{"formula": "monoclinic HfO2", "sg": "P21/c", "case": "C on O's site next to Y on Hf's site, charge 0, spin 1/2, on the O site with 3 Hf at a mean 2.08 Å, about C1 symmetry, nucleus: O with 3 Hf at 2.04 to 2.13 Å, 2.71 Å from the atom with the most spin", "xc": "DD-PBE0 on HSE06 geometries", "remark": "the sign means little, as η is near 1", "oxygen-17 quadrupole coupling constant (QCC) [MHz]": -0.75}
{"formula": "sapphire (aluminium oxide)", "case": "hafnium–oxygen complex (Hf_Al–O_i), charge +2, spin 1/2, about C1 symmetry, nucleus: O with 1 O at 1.35 Å, 1 Al at 1.78 Å and 1 Hf at 2.45 Å, part of the defect and with the most spin", "xc": "DD-PBE0 on HSE06 geometries", "remark": "the sign means little, as η is near 1", "oxygen-17 quadrupole coupling constant (QCC) [MHz]": -13.7}
{"formula": "monoclinic zirconium oxide", "sg": "P2_1/c", "case": "nickel on the zirconium site, charge 0, spin 1, about C1 symmetry, nucleus: O with 1 Ni at 2.10 Å and 3 Zr at 2.10 to 2.22 Å, 2.1 Å from the atom with the most spin", "xc": "r2SCAN on HSE06 geometries", "remark": "a lower, rearranged state exists", "oxygen-17 quadrupole coupling constant (QCC) [MHz]": -2.08, "spin density integrated over the atom's Voronoi cell [electrons]": 0.081}